Simulation summary

LDA run on tetragonal tin cadmium mercury selenide (SnCd2HgSe4) [I-4] (remark: doubtful: it includes the strain energy of another functional's geometry) finished: energy of mixing from SnHg3Se4 and SnCd3Se4 in the I-42m structure = 2.413 meV/atom